SrLaAuTe2S in Cmcm
functional: r2SCAN+rVV10
shortest Au–S distance: 2.63 angstrom
shortest Au–Te distance: 2.76 angstrom
shortest La–S distance: 2.93 angstrom
shortest Sr–S distance: 3.05 angstrom

ZnN2H4Te in P2_1
functional: r2SCAN+rVV10
shortest N–H distance: 1.02 angstrom
shortest Zn–N distance: 2.08 angstrom
shortest Zn–Te distance: 2.60 angstrom

Na3Ca2AmO6 in C2/m
functional: DFT (r2SCAN)
shortest Am–O distance: 2.14 angstrom
shortest Ca–O distance: 2.35 angstrom
shortest Na–O distance: 2.43 angstrom

La3Ni2Ge3 in Cmcm
functional: DFT (r2SCAN)
shortest Ni–Ge distance: 2.44 angstrom
shortest La–Ni distance: 3.00 angstrom
shortest La–Ge distance: 3.05 angstrom

Ni6Ge2H in Fm-3m
functional: DFT (r2SCAN)
shortest Ni–H distance: 1.80 angstrom
shortest Ni–Ge distance: 2.52 angstrom

Ti4AgAl5 in P4/mmm
functional: DFT (r2SCAN)
shortest Ti–Al distance: 2.79 angstrom
Ag–Ag nearest-neighbor distance: 2.84 angstrom
Al–Al nearest-neighbor distance: 2.84 angstrom

AgCuPS4 in I-4
functional: DFT (r2SCAN)
shortest P–S distance: 2.05 angstrom
shortest Cu–S distance: 2.27 angstrom
shortest Ag–S distance: 2.52 angstrom

C10H8O6Pb in C2/c
functional: r2SCAN+rVV10
shortest H–O distance: 1.00 angstrom
shortest H–C distance: 1.08 angstrom
shortest C–O distance: 1.25 angstrom
C–C nearest-neighbor distance: 1.39 angstrom
shortest Pb–O distance: 2.34 angstrom

URhGe in Pnma
functional: DFT (r2SCAN)
shortest Rh–Ge distance: 2.55 angstrom
shortest U–Rh distance: 2.83 angstrom

CrNi6Rh2 in C2/m
functional: DFT (r2SCAN)
Ni–Ni nearest-neighbor distance: 2.45 angstrom
shortest Cr–Rh distance: 2.52 angstrom

La2Al2Se in R-3m
functional: r2SCAN+rVV10
Al–Al nearest-neighbor distance: 2.54 angstrom
shortest La–Se distance: 3.10 angstrom

TaNb4Se2S2 in C2/m
functional: DFT (r2SCAN)
shortest Nb–S distance: 2.48 angstrom
shortest Nb–Se distance: 2.63 angstrom
shortest Ta–S distance: 2.71 angstrom

MgMnPd14 in P4/mmm
functional: DFT (r2SCAN)
shortest Mn–Pd distance: 2.75 angstrom
Pd–Pd nearest-neighbor distance: 2.75 angstrom
shortest Mg–Pd distance: 2.76 angstrom

Zr2CuAg in P4mm
functional: DFT (r2SCAN)
shortest Cu–Ag distance: 2.77 angstrom
shortest Zr–Cu distance: 2.82 angstrom
shortest Zr–Ag distance: 2.87 angstrom

KZnP in P-6m2
functional: r2SCAN+rVV10
shortest Zn–P distance: 2.33 angstrom
shortest K–Zn distance: 3.44 angstrom

C8H17N5O2 in P-1
functional: r2SCAN+rVV10
shortest H–O distance: 0.99 angstrom
shortest H–N distance: 1.01 angstrom
shortest C–H distance: 1.09 angstrom
shortest C–N distance: 1.33 angstrom